DFT results

[r²SCAN] BaCu2Si2 (space group Cmcm): width of hyperbolic range = 0.00 eV, mean interband ε2 from 800 to 2500 nm = 16
[r²SCAN] MoVW (space group I4mm): width of hyperbolic range = 0.00 eV, mean interband ε2 from 800 to 2500 nm = 39
[r²SCAN] Pd2Y2Zn15 (space group R-3m): width of hyperbolic range = 0.00 eV, mean interband ε2 from 800 to 2500 nm = 58
[r²SCAN] C4HfNb2Ta (space group P2/m): width of hyperbolic range = 0.00 eV, mean interband ε2 from 800 to 2500 nm = 21
[r2SCAN+rVV10] SrCoZnP (space group P4/nmm): width of hyperbolic range = 0.00 eV, mean interband ε2 from 800 to 2500 nm = 31
[r²SCAN] AlAu5Mg4 (space group P4/mmm): width of hyperbolic range = 0.00 eV, mean interband ε2 from 800 to 2500 nm = 31
[r²SCAN] CaIn4Mg3 (space group P4/mmm): width of hyperbolic range = 0.00 eV, mean interband ε2 from 800 to 2500 nm = 56
[r²SCAN] Au5La5Pd2 (space group C2/m): width of hyperbolic range = 0.00 eV, mean interband ε2 from 800 to 2500 nm = 38